Computed values

crystal; space group; case; theory; mean distance to the nearest neighbour [Å]; shortest distance from Ge to its first shell of neighbours [Å]; longest distance from Ge to its first shell of neighbours [Å]
Ni2GeO4; Fd-3m; +1.5% biaxial strain in the (001) plane, other dimensions held; r2SCAN meta-GGA; 1.875; 1.800; 1.800